Calculated properties

crystal	space group	system	method	remark	result
clean TiN(100) surface	-	F atom (bonded to C; one of 2 alike) of intact adsorbed CF3, surface concentration Γ = 0.86 nm⁻²	RPBE ΔSCF on r2SCAN+rVV10 geometries	not checked against measurements; the hole is probably overscreened in this small cell	BE(F 1s) + Φ(adsorbate-free surface) − BE(F 1s, F bonded to H in HF gas) -4.30 eV
adsorbate-free Cu(111)	-	F atom (bonded to C; F-C 1.36 Å; one of 4 alike) of intact adsorbed hexafluorobutadiene, surface concentration Γ = 1.14 nm⁻²	r2SCAN ΔSCF on r2SCAN+rVV10 geometries	not checked against measurements	E_B(F 1s) plus adsorbate-free surface work function, minus E_B of F bonded to C in gaseous C₄F₆ (F–C 1.31 Å) -4.12 eV; initial-state part of the F 1s shift (relative to F bonded to C in gaseous C4F6, F-C 1.31 Å, after adding the adsorbate-free surface's work function) -1.51 eV; final-state (screening) part of the F 1s shift (relative to F bonded to C in gaseous C4F6, F-C 1.31 Å, after adding the adsorbate-free surface's work function) -2.61 eV
monoclinic HfO₂	P2₁/c	(Ba_Hf–F_O) defect complex, charge -3, on the O site with 3 Hf at 2.04 to 2.14 Å, atom: F with 2 Hf at 2.04 to 2.28 Å, 3 O at 2.26 to 2.58 Å and 1 Ba at 2.51 Å, part of the defect	r2SCAN ΔSCF	such values missed their lab check, which had only other elements	F 1s XPS chemical shift vs. F on the O site (q = +1) -1.93 eV; initial-state term of ΔE_B(F 1s) (reference: F on the O site, defect charge +1) -1.64 eV; final-state contribution to the F 1s core-level shift relative to F on the O site in charge state +1 -0.29 eV
(2×2)-O/Ru(0001) (0.25 ML, hcp hollow)	-	F atom (bonded to Si; one of 2 alike) of intact adsorbed SiF2, surface concentration Γ = 0.99 nm⁻²	RPBE ΔSCF on r2SCAN+rVV10 geometries	not checked against measurements; a bond of the surface opens	BE(F 1s) + Φ(adsorbate-free surface) − BE(F 1s, F bonded to Si in SiF₂ gas) -2.93 eV